Computed values

Task: estimate the r²SCAN on HSE06 geometries result for Va(O)-Mg(Hf) in HfO4Zr (#7) (polar orthorhombic phase, Hf and Zr in alternate (001) planes, charge -1, spin 1/2, on the O site with 2 Hf and 1 Zr at a mean 2.11 Å, about C1 symmetry, nucleus: Zr with 7 O at 2.04 to 2.28 Å, 3.54 Å from the atom with the most spin) (remark: the isotropic part is numerically unsure by about 3 MHz; the isotropic part lacks core polarization; in a test radical the isotropic part was over 25% off the all-electron value).
Answer: a_iso(⁹¹Zr) -11.9 MHz

Q: What does r²SCAN on HSE06 geometries give for Mg on Zr's site next to Si on Zr's site in monoclinic ZrO2 (P21/c) (charge -1, spin 1/2, about C1 symmetry, nucleus: Zr with 7 O at 2.09 to 2.19 Å, 2.09 Å from the atom with the most spin) (remark: this charge is never the stable one; the isotropic part is numerically unsure by about 3 MHz; the isotropic part lacks core polarization; in a test radical the isotropic part was over 25% off the all-electron value)?
A: The a_iso(⁹¹Zr) is 12.9 MHz.

Q: What does DD-PBE0 on HSE06 geometries give for Zr(Y)-Ge(Y) in cubic O3Y2 (#206) (charge +1, spin 1/2, on the Y site with 6 O at a mean 2.28 Å and the Y site with 6 O at a mean 2.28 Å, about C1 symmetry, nucleus: Zr with 6 O at 2.00 to 2.21 Å, part of the defect, 3.87 Å from the atom with the most spin) (remark: this charge is never the stable one; the isotropic part is numerically unsure by about 3 MHz; the isotropic part lacks core polarization)?
A: The a_iso(⁹¹Zr) is 1.35 MHz.

Q: What does DD-PBE0 on HSE06 geometries give for Mg on Al's site next to Zr on Al's site in α-Al2O3 (R-3c) (charge -1, spin 1/2, about C1 symmetry, nucleus: Zr with 6 O at 1.97 to 2.21 Å, part of the defect and with the most spin) (remark: hardly checked against measurements for such a metal; much of the isotropic part may be the PAW potential's error; the isotropic part is numerically unsure by about 3 MHz; the orbital term is left out, and may be large; the isotropic part lacks core polarization)?
A: The a_iso(⁹¹Zr) is 164 MHz.

Task: estimate the DD-PBE0 on HSE06 geometries result for H(i)-Va(O) in zircon (O4SiZr) (charge 0, spin 1/2, about Cs symmetry, nucleus: Zr with 7 O at 2.14 to 2.29 Å, with the most spin) (remark: hardly checked against measurements for such a metal; this charge is never the stable one; much of the isotropic part may be the PAW potential's error; the isotropic part is numerically unsure by about 3 MHz; the orbital term is left out, and may be large; the isotropic part lacks core polarization).
Answer: a_iso(⁹¹Zr) 62.6 MHz

Q: What does PBEsol on HSE06 geometries give for N(i)-Zr(Hf) in baddeleyite-type HfO2 (charge 0, spin 1/2, about C1 symmetry, nucleus: Zr with 7 O at 2.05 to 2.32 Å and 1 N at 2.73 Å, part of the defect, 2.73 Å from the atom with the most spin) (remark: this charge is never the stable one; the isotropic part is numerically unsure by about 3 MHz; the isotropic part lacks core polarization)?
A: The a_iso(⁹¹Zr) is 2.96 MHz.

Task: estimate the DD-PBE0 on HSE06 geometries result for Va(O)-Zr(La) in hexagonal La2O3 (charge -2, spin 3/2, on the O site with 4 La at a mean 2.39 Å, about C3v symmetry, nucleus: Zr with 3 O at 2.06 Å, part of the defect, 3.42 Å from the atom with the most spin) (remark: hardly checked against measurements for such a metal; the isotropic part is numerically unsure by about 3 MHz; the isotropic part lacks core polarization).
Answer: a_iso(⁹¹Zr) 55.5 MHz